DFT results

PBEsol predicts that a (11-20) film of InGaN2 (about 8 Å thick (on the ordered crystal's own axes), with Bi for the outermost In) has a calculated band gap of 1.46 eV.
PBEsol gives CeCuSb2 [P4/nmm] a calculated band gap of 0.00 eV.